Within PBEsol, a freestanding 1.8 nm thick membrane with (111) surface orientation, made of Ni (nickel) [Fm-3m] (9-atomic-layer film with current flowing along [10-1] at 300 K) (remark: not checked against measurements) is found to have a ballistic Landauer conductance per width of 37.3 G₀/nm, a ballistic conductance per unit cross-sectional area of 1.61 ×10¹⁵ S/m², a ballistic conductance per unit area relative to bulk of 0.845, a conductivity relative to bulk at the same constant relaxation time of 0.812 and a ratio of majority-spin to total ballistic conductance of 32 %.